With r2SCAN, we obtain for Ge3SeTe2 (Pmmn) (remark: doubtful) a CBM effective mass of 0.12 m0. Calculations on CaSn2S3 (I4/mmm) with LDA (remark: doubtful: the gap is so narrow that the bands may be inverted) yield a CBM effective mass of 0.10 m0. With LDA, we obtain for rutile GeO2 (P42/mnm) a CBM effective mass of 0.24 m0. Calculations on Sc2AlGaN4 (Pm) (at 5 GPa) with SCAN+rVV10 yield a CBM effective mass of 0.32 m0.